Computed values

At the TASK level, the (100) surface of Ta2NiSi2 in C2/m (8.3 Å film) shows an electronic DOS in a window of about ±0.2 eV centered on the Fermi energy of 0.596 states/eV per atom. At the r2SCAN meta-GGA level, a Bi dopant on a Si site (site 3 of 3) in Ca2PtPd3Si4 in C222 (1 out of 12) shows a cell length a of 5.907 Å, a length of lattice vector b of 5.942 Å, a lattice constant c of 10.22 Å, an average distance from the dopant site to its 5 nearest neighbors of 2.799 Å and a ΔV_atom/V_atom of 3.187 %. At the r2SCAN meta-GGA level, a neutral In-site vacancy in PdIn2 in I4/mcm (24-atom host supercell) shows an electronic DOS in a window of about ±0.4 eV centered on the Fermi energy of 0.385 states/eV per atom. At the AM05 level, Pd substituting for Ge in α-quartz GeO2 in P3121 (1 in 9) shows a calculated energy gap between occupied and unoccupied states of 0.508 eV. At the OFR2 level, neutral antisite Pt on the Nb sublattice in NbPt5Pd2 in I4/mmm (32-atom host supercell, chemical potentials taken from the elemental phases) (remark: doubtful: it includes the strain energy of another functional's geometry) shows a ΔE_f of 2.76 eV. At the r²SCAN+SOC level, PtAg5 (110) in P4/mmm (d_slab = 6.0 Å) shows a vacuum work function of 4.48 eV. According to SCAN+rVV10, Y2PdAuAl4 in Amm2 has an electronic DOS in a window of about ±0.2 eV centered on the Fermi energy of 0.242 states/eV per atom. At the HISS level, the (100) surface of InCrO3 in Pnma (10.7 Å film) (remark: not the ground state) shows a magnetic moment of 0.60 μB per atom. According to r2SCAN meta-GGA, a neutral Co-site vacancy in Fe3Co4Pt in I4/mmm (32-atom host supercell) has an electronic DOS in a window of about ±0.4 eV centered on the Fermi energy of 0.572 states/eV per atom, a spin polarization P close to the Fermi level of -57.32 %, a M_tot per cell of 64 μ_B and a largest local magnetic moment (spin contribution) of 3.220 μ_B. At the TM level, an Al dopant on a Ga site in Sc5Ga2Te in Fmmm (1 out of 8) shows an electronic DOS in a window of about ±0.4 eV centered on the Fermi energy of 1.123 states/eV per atom. According to mBEEF, WCoPt in Imm2 has an electronic DOS in a window of about ±0.2 eV centered on the Fermi energy of 0.704 states/eV per atom and a mean magnitude of the group velocity on the Fermi surface of 4.338 10⁵ m/s. According to HSE06 hybrid DFT, the (11-20) surface of KZnP in P63/mmc (4.0 Å film) has an E_surf of 0.45 J m-2.